Computed values

r2SCAN+rVV10 gives a Ti$_2$AlC(0001)/nickel monosilicide (001) junction an interfacial work of separation of 4.25 J/m², a shortest nearest-neighbor distance across the interface of 2.40 Å and a contact potential difference V$_{CPD}$ of 0.163 eV.

r2SCAN+rVV10 predicts that a titanium(10-11)/tetragonal lead titanate (100) junction (remark: this method failed a lab check: work of separation) has an interfacial work of separation of 3.46 J/m².